Q: What does RPBE//rev-vdW-DF2 give for the reaction CH3OH* + O* → CH3O* + OH* on Mo(110) precovered with 10.7 O per nm² (1.12 nm² cell) (remark: the layer has a lower arrangement that the search missed; the layer rearranges into a higher form than its reference, and a lower one may exist)?
A: The activation barrier from the separately adsorbed reactants is 0.91 eV and the energy of the transition state less that on the clean surface, both relative to the gas is 1.05 eV.

Q: What does r²SCAN+rVV10//rev-vdW-DF2 give for the reaction Rh(cod)(Cp)* + O* → Rh(cyclo[CCHCHCHCH])(cod)* + OH* on Rh(100) (cod: 1,5-cyclooctadiene) (remark: the same calculation in rev-vdW-DF2 missed its lab check)?
A: The activation barrier from the separately adsorbed reactants is 0.87 eV.

Task: estimate the RPBE//rev-vdW-DF2 result for the reaction Ir(MeCp)(cod)* + O* → Ir(cyclo[CCH2CH2CHCHCH2CH2CH])(MeCp)* + OH* on Ir(100) (cod: 1,5-cyclooctadiene) (remark: a lower path, on which other bonds change too, may exist).
Answer: activation barrier from the separately adsorbed reactants 0.96 eV

Q: What does optB88-vdW//rev-vdW-DF2 give for the reaction Ru(acac)3* + O* → Ru(CH3C(O)CHC(CH2)O)(acac)2* + OH* on Ru(10-15) precovered with 5.9 O per nm² (1.69 nm² cell, acac: acetylacetonate) (remark: the same calculation in rev-vdW-DF2 missed its lab check on clean surfaces' barriers; the layer rearranges into a higher form than its reference, and a lower one may exist; the search may have missed a lower arrangement of the layer)?
A: The activation barrier from the separately adsorbed reactants is 1.19 eV.

Q: What does RPBE//rev-vdW-DF2 give for the MoCl$_{4}$* + Si* → MoCl$_{3}$* + SiCl* step on Si-terminated tetragonal MoSi$_{2}$(112) bearing a Si precoverage of 16.9 atoms per nm² (in-plane cell area 1.24 nm²) (remark: the surface itself rearranges; the layer rearranges into a lower form than its reference; the layer has a lower arrangement that the search missed)?
A: The activation barrier from the separately adsorbed reactants is 0.22 eV.